formula & case & method & remark & result \\
\hline
pristine (110) facet of Nb & ordered monolayer of the amine C4H11N (R-NH2 → RNH2*, R = butyl) & rev-vdW-DF2 & not checked against measurements; a small difference, which magnifies errors & reaction energy ΔE$_{r}$ per molecule inserted into the monolayer (from 3.72 to 4.34 molecules/nm², negative if downhill) -1.2 eV; reaction energy ΔE$_{r}$ per molecule inserted into the monolayer (from 4.34 to 5.21 molecules/nm², negative if downhill) -0.5 eV \\
bare AlN(10-10) & ordered monolayer of the sulfonic acid C4H10O3S (R-SO3H → RSO3* + H*, R = butyl, H* on a surface anion) & rev-vdW-DF2 & not checked against measurements; a small difference, which magnifies errors & reaction energy ΔE$_{r}$ per molecule inserted into the monolayer (from 2.59 to 3.24 molecules/nm², negative if downhill) -5.5 eV; reaction energy ΔE$_{r}$ per molecule inserted into the monolayer (from 3.24 to 4.32 molecules/nm², negative if downhill) -2.6 eV \\
Si(111), with one OH on each top Si atom & ordered monolayer of the silanetriol C10H7F17O3Si (O-H* + R-Si(OH)3 → O-Si(OH)2R* + H2O, R = 1H,1H,2H,2H-perfluorodecyl) & optB88-vdW on rev-vdW-DF2 geometries & not checked against measurements; the silanes aren't cross-linked; a small difference, which magnifies errors & reaction energy ΔE$_{r}$ per molecule inserted into the monolayer (from 2.23 to 2.61 molecules/nm², negative if downhill) -2.3 eV; reaction energy ΔE$_{r}$ per molecule inserted into the monolayer (from 2.61 to 3.13 molecules/nm², negative if downhill) -2.3 eV \\
clean rutile SnO$_{2}$(110) & ordered monolayer of the thiol C12H10S (R-SH → RS* + H*, R = biphenyl-4-yl, H* on a surface anion) & BEEF-vdW on rev-vdW-DF2 geometries & not checked against measurements; sensitive to the slab's thickness; a small difference, which magnifies errors & reaction energy ΔE$_{r}$ per molecule inserted into the monolayer (from 2.33 to 3.11 molecules/nm², negative if downhill) -1.0 eV; reaction energy ΔE$_{r}$ per molecule inserted into the monolayer (from 3.11 to 4.66 molecules/nm², negative if downhill) 0.1 eV \\
4H-SiC(0001), with one OH on each top Si atom & ordered monolayer of the aminosilane C16H37NSi (O-H* + R-SiMe2(NMe2) → O-SiMe2R* + HNMe2, R = dodecyl) & optB88-vdW on rev-vdW-DF2 geometries & not checked against measurements; on the hexagonally stacked one of this polytype's two terraces; a small difference, which magnifies errors; at one density or more, the reference surface relaxed to a lower form & reaction energy ΔE$_{r}$ per molecule inserted into the monolayer (from 2.44 to 3.05 molecules/nm², negative if downhill) -1.2 eV \\
pristine (111) facet of Pt & ordered monolayer of the phosphonic acid C12H24F3O3P (R-PO(OH)2 → RPO3H* + ½ H2, R = 12,12,12-trifluorododecyl) & rev-vdW-DF2 & not checked against measurements; a small difference, which magnifies errors & reaction energy ΔE$_{r}$ per molecule inserted into the monolayer (from 3.75 to 4.28 molecules/nm², negative if downhill) -1.6 eV \\
bare anatase TiO2(101) & ordered monolayer of the thiol C6HF5S (R-SH → RS* + H*, R = pentafluorophenyl, H* on a surface anion) & optB88-vdW on rev-vdW-DF2 geometries & not checked against measurements; a small difference, which magnifies errors & reaction energy ΔE$_{r}$ per molecule inserted into the monolayer (from 2.07 to 2.58 molecules/nm², negative if downhill) -1.6 eV; reaction energy ΔE$_{r}$ per molecule inserted into the monolayer (from 2.58 to 3.45 molecules/nm², negative if downhill) -0.9 eV \\
pristine (111) facet of Rh & ordered monolayer of the sulfonic acid C18H38O3S (R-SO3H → RSO3* + ½ H2, R = octadecyl) & optB88-vdW on rev-vdW-DF2 geometries & not checked against measurements; a small difference, which magnifies errors & reaction energy ΔE$_{r}$ per molecule inserted into the monolayer (from 3.22 to 4.02 molecules/nm², negative if downhill) -3.7 eV; reaction energy ΔE$_{r}$ per molecule inserted into the monolayer (from 4.02 to 4.60 molecules/nm², negative if downhill) -3.6 eV \\
diamond(111), with one H on each top C atom & ordered monolayer of the alkene C14H28 (C-H* + R-CH=CH2 → C-CH2CH2R*, R = dodecyl) & BEEF-vdW on rev-vdW-DF2 geometries & not checked against measurements; a small difference, which magnifies errors & reaction energy ΔE$_{r}$ per molecule inserted into the monolayer (from 3.65 to 4.56 molecules/nm², negative if downhill) -0.8 eV; reaction energy ΔE$_{r}$ per molecule inserted into the monolayer (from 4.56 to 5.21 molecules/nm², negative if downhill) -0.8 eV \\
bare hexagonal La$_{2}$O$_{3}$(0001) & ordered monolayer of the thiol C10H5F17S (R-SH → RS* + H*, R = 1H,1H,2H,2H-perfluorodecyl, H* on a surface anion) & r2SCAN+rVV10 on rev-vdW-DF2 geometries & not checked against measurements; a small difference, which magnifies errors; at one density or more, includes a rearrangement of the surface & reaction energy ΔE$_{r}$ per molecule inserted into the monolayer (from 2.49 to 2.99 molecules/nm², negative if downhill) -1.8 eV; reaction energy ΔE$_{r}$ per molecule inserted into the monolayer (from 2.99 to 3.74 molecules/nm², negative if downhill) -3.6 eV \\
pristine (111) facet of Ir & ordered monolayer of the alcohol C12H26O (R-OH → RO* + ½ H2, R = dodecyl) & BEEF-vdW on rev-vdW-DF2 geometries & not checked against measurements; a thicker slab probably binds a little more strongly; a small difference, which magnifies errors & reaction energy ΔE$_{r}$ per molecule inserted into the monolayer (from 3.93 to 4.49 molecules/nm², negative if downhill) -0.9 eV; reaction energy ΔE$_{r}$ per molecule inserted into the monolayer (from 4.49 to 5.24 molecules/nm², negative if downhill) -1.6 eV \\
clean rutile GeO$_{2}$(110) & ordered monolayer of the phosphonic acid C10H6F17O3P (R-PO(OH)2 → RPO3H* + H*, R = 1H,1H,2H,2H-perfluorodecyl, H* on a surface anion) & optB88-vdW on rev-vdW-DF2 geometries & not checked against measurements; sensitive to the slab's thickness; a small difference, which magnifies errors; at one density or more, a proton has passed between the heads, so the equation gives their average form & reaction energy ΔE$_{r}$ per molecule inserted into the monolayer (from 2.80 to 3.74 molecules/nm², negative if downhill) -2.6 eV \\
bare Al(111) & ordered monolayer of the thiol C11H24OS (R-SH → RS* + ½ H2, R = 11-hydroxyundecyl) & optB88-vdW on rev-vdW-DF2 geometries & not checked against measurements; a thicker slab binds a little more weakly; a small difference, which magnifies errors & reaction energy ΔE$_{r}$ per molecule inserted into the monolayer (from 3.63 to 4.15 molecules/nm², negative if downhill) -2.5 eV; reaction energy ΔE$_{r}$ per molecule inserted into the monolayer (from 4.15 to 4.84 molecules/nm², negative if downhill) -2.3 eV \\
OH-terminated α-quartz SiO$_{2}$(0001) with 9.7 geminal OH groups per nm² & ordered monolayer of the aminosilane C10H16F9NSi (O-H* + R-SiMe2(NMe2) → O-SiMe2R* + HNMe2, R = 1H,1H,2H,2H-perfluorohexyl) & optB88-vdW on rev-vdW-DF2 geometries & not checked against measurements; a small difference, which magnifies errors & reaction energy ΔE$_{r}$ per molecule inserted into the monolayer (from 1.95 to 2.44 molecules/nm², negative if downhill) -1.2 eV; reaction energy ΔE$_{r}$ per molecule inserted into the monolayer (from 2.44 to 3.25 molecules/nm², negative if downhill) 1.2 eV \\
bare tetragonal SrTiO3(001), SrO-ended & ordered monolayer of the alcohol C18H38O (R-OH → RO* + H*, R = octadecyl, H* on a surface anion) & optB88-vdW on rev-vdW-DF2 geometries & not checked against measurements; a small difference, which magnifies errors & reaction energy ΔE$_{r}$ per molecule inserted into the monolayer (from 3.30 to 4.95 molecules/nm², negative if downhill) -3.3 eV \\
bare Re(0001) & ordered monolayer of the thiol C6H6S (R-SH → RS* + ½ H2, R = phenyl) & r2SCAN+rVV10 on rev-vdW-DF2 geometries & not checked against measurements; a small difference, which magnifies errors; at one density or more, a ring has leant over, and binds through its carbons & reaction energy ΔE$_{r}$ per molecule inserted into the monolayer (from 3.81 to 4.36 molecules/nm², negative if downhill) -0.2 eV \\